Calculated properties

MoRuTaTi in F4̄3m, molybdenum-site hafnium (Hf_Mo), 1 in 8 by r2SCAN+SOC => substitutional energy 0.91 eV
GeTi₂ in I4/mcm, germanium-site aluminum (Al_Ge), 1 in 8 by r2SCAN => substitutional energy 1.05 eV
InK₂NaSb₂ in Cmce, neutral antimony vacancy defect (Vac_Sb) (4-fold site), 24-atom cell, from the pure elements by r2SCAN => E_f 2.23 eV
Bi₃OSe₃ (0001) surface in P6₃/m, 12.1 Å film by HSE06 (remark: doubtful: it includes the strain energy of another functional's geometry) => specific surface energy 0.16 J m-2
As₂BaMgSr (100) surface in Cmc2₁, 4.5 Å film by HSE06 => mean nearest-neighbor separation 2.760 Å, distance between the top and bottom atomic planes of the slab 6.445 Å, smallest interatomic separation 2.581 Å
Au₂Ni (001) surface in C2/m, 13.4 Å film by HSE06 => calculated band gap 0.00 eV
Hf₂IrMn in Fm3̄m, neutral manganese vacancy defect (Vac_Mn), 32-atom cell, from the pure elements by AM05 (remark: doubtful: it includes the strain energy of another functional's geometry) => E_f 0.76 eV
Ba4LaO5 in I4, (100) surface, 17.1 Å film by WC (remark: doubtful: it includes the strain energy of another functional's geometry) => specific surface energy 0.96 J m-2
BrHHfSe in R3m, sheet, 1 layer by rev-vdW-DF2 => electron effective mass 0.41 mₑ
CrIr2 in Cmcm, (001) surface, 4.2 Å film by HSE06 => DOS within ~0.2 eV of EF 0.819 states/eV per atom
PtRh₂ in I4/mmm by HSE06 (remark: doubtful: it includes the strain energy of another functional's geometry) => formation enthalpy -0.02 eV atom⁻¹
TaTi2C2Si in P-3m1, neutral C interstitial, 48-atom cell by EV93 => DOS within ~0.4 eV of EF 0.280 states/eV per atom